1. Ce2Fe17C3 in R-3m: r²SCAN site-resolved magnetic moment (Ce) -0.57 μ_B, site-resolved magnetic moment (C) -0.12 μ_B
2. orthorhombic La2Mg3SiP6 in #62: r²SCAN average atomic basin volume of lanthanum from Bader analysis 21.1 Å^3, average atomic basin volume of magnesium from Bader analysis 6.2 Å^3, average atomic basin volume of silicon from Bader analysis 9.3 Å^3, average atomic basin volume of phosphorus from Bader analysis 30.6 Å^3